Computed values

We ran transition-state theory on CCSD(T)//PBE0-D3(BJ) on the gas-phase reaction Hf(NHtBu)(NMe2)3 → Hf(NH2)(NMe2)3 + Me2C=CH2 (remark: not checked against measurements) and found that its lg(k∞/s⁻¹) at T = 200 °C is -19.4, its lg(k∞/s⁻¹) at T = 300 °C is -13.7 and its lg(k∞/s⁻¹) at T = 400 °C is -9.7.

When the gas-phase reaction Sn(OiPr)4 → Sn(OH)(OiPr)3 + propene is calculated with transition-state theory on PBE0-D3(BJ) (remark: not checked against measurements), the lg(k∞/s⁻¹) at T = 200 °C is -12.2, the lg(k∞/s⁻¹) at T = 300 °C is -7.5 and the lg(k∞/s⁻¹) at T = 400 °C is -4.2.

We ran transition-state theory on CCSD(T)//PBE0-D3(BJ) on the gas-phase reaction AsH2(OEt) → AsH + EtOH (remark: not checked against measurements; the products need a change of spin) and found that its lg(k∞/s⁻¹) at T = 200 °C is -9.7, its lg(k∞/s⁻¹) at T = 300 °C is -5.6 and its lg(k∞/s⁻¹) at T = 400 °C is -2.7.

When the gas-phase reaction Ta(nBu)Cl4 → TaHCl4 + C4H8 (C4H8: 1-butene) is calculated with transition-state theory on PBE0-D3(BJ) (remark: not checked against measurements; the saddle lies below the separated products), the lg(k∞/s⁻¹) at T = 200 °C is 2.3, the lg(k∞/s⁻¹) at T = 300 °C is 4.2 and the lg(k∞/s⁻¹) at T = 400 °C is 5.6.